Computed values

1. SnGaTi4 (space group P-6m2, #187), (0001) plane strained biaxially by +1%, remaining dimensions unchanged: PET-MAD-S 1.6 (machine-learned potential) energy relative to the unstrained cell 3.268 meV/atom, mean in-plane stress, positive in tension 2.964 GPa
2. MnMgSi (space group P4/nmm, #129), ε_[001] = +2.4%, uniaxial: rVV10 energy relative to the unstrained cell 3.703 meV/atom, uniaxial stress, positive in tension 3.184 GPa
3. Cu2Co5Ru (space group Immm, #71), +3% [001]/[100] shear strain: MACE-MPA-0 (machine-learned potential) energy relative to the unstrained cell 4.045 meV/atom, shear stress 3.711 GPa
4. RuRe3 (space group Imm2, #44), ε_[001] = -3.6%, uniaxial: PET-OMat-S (machine-learned potential) energy relative to the unstrained cell 26.79 meV/atom, uniaxial stress, positive in tension -16.32 GPa
5. Zn3NiGd2 (space group Pmm2, #25), ε_[010] = +0.75%, uniaxial: PET-OMat-S (machine-learned potential) energy relative to the unstrained cell 0.258 meV/atom, uniaxial stress, positive in tension 0.575 GPa
6. C5H5ClIN (space group P2_1/m, #11), under uniaxial strain of -2.25% in the [001] direction, other dimensions fixed: rVV10 energy relative to the unstrained cell 0.660 meV/atom, uniaxial stress, positive in tension -0.713 GPa
7. kesterite Cu2ZnSnSe4 (space group I-4), +1.5% biaxial strain in the (110) plane: SG4 energy relative to the unstrained cell 3.276 meV/atom, mean in-plane stress, positive in tension 1.612 GPa
8. CdPb2S3 (space group I4/mmm, #139), +0.5% (110) biaxial strain: DFT-LDA energy relative to the unstrained cell 0.588 meV/atom, mean in-plane stress, positive in tension 0.807 GPa
9. Bi2AgS3Cl (space group P2_1/m, #11), +1% (001) biaxial strain: PET-OMAD-S (machine-learned potential) energy relative to the unstrained cell 0.777 meV/atom, mean in-plane stress, positive in tension 0.535 GPa
10. SnAg3 (space group P6_3/mmc, #194), -0.8% (10-10) biaxial strain: r²SCAN energy relative to the unstrained cell 0.777 meV/atom, mean in-plane stress, positive in tension -0.890 GPa
11. chalcopyrite SnZnSb2, ε_[100] = +3%, uniaxial: BEEF-vdW energy relative to the unstrained cell 3.503 meV/atom, uniaxial stress, positive in tension 1.176 GPa
12. K4Na2SbBi (space group P-6m2, #187), ε_[1-100] = -2.4%, uniaxial: PET-MAD-S 1.6 (machine-learned potential) energy relative to the unstrained cell 1.991 meV/atom, uniaxial stress, positive in tension -0.695 GPa